Q: What does r2SCAN+rVV10 give for C20H22N4O6S2 in #2?
A: The cell volume per atom is 9.8 Å3/atom.

Task: estimate the r2SCAN+rVV10 result for CsNaSbCl6 in P312.
Answer: cell volume per atom 34.6 Å3/atom

Task: estimate the r2SCAN+rVV10 result for Co2PdSe6 in #12.
Answer: cell volume per atom 19.7 Å3/atom

Q: What does r2SCAN+U give for CsGdMnO3 in #63?
A: The cell volume per atom is 19.4 Å3/atom.

Task: estimate the r2SCAN result for Ti4Mn2Ge5 in #72.
Answer: cell volume per atom 15.1 Å3/atom

Q: What does r2SCAN give for La2MgGaS5 in Cmc21?
A: The cell volume per atom is 21.9 Å3/atom.

Q: What does r2SCAN+rVV10 give for PF5 in I4/m?
A: The cell volume per atom is 11.2 Å3/atom.

Q: What does r2SCAN give for SrMnS2 in #63?
A: The cell volume per atom is 23.3 Å3/atom.